According to DFT (PBEsol), a neutral As vacancy in Ga4SbAs3 [P-43m] (32-atom cell) has a mean outward shift of the defect site's first shell of neighbours of -0.397 Å and a largest shift of a host atom of 0.620 Å.
At the DFT (PBE) level, a neutral missing molybdenum atom (VMo) (site 2 of 2) in WMo3N4 [P-3m1, trigonal] (32-atom simulation cell) shows a mean outward shift of the defect site's first shell of neighbours of 0.004 Å and a largest shift of a host atom of 0.097 Å.
At the DFT (PBEsol) level, a neutral missing titanium atom (VTi) in TiNiSi2 [P4/mmm, tetragonal] (32-atom simulation cell) shows a mean outward shift of the defect site's first shell of neighbours of -0.123 Å and a largest shift of a host atom of 0.135 Å.
According to DFT (PBEsol), neutral antisite cobalt on the hafnium sublattice (CoHf) in Co2HfSi2 [I4/mmm, tetragonal] (25-atom simulation cell) has a mean outward shift of the defect site's first shell of neighbours of 0.000 Å and a largest shift of a host atom of 0.053 Å.